Simulation summary

Y substituting for Zr in K2Li2ZrTe4 (C2) (1 in 4) was studied in r2SCAN (remark: doubtful), where its net spin magnetization integrated over the cell equals 0.221 μ_B and its largest atomic spin magnetic moment equals 0.044 μ_B.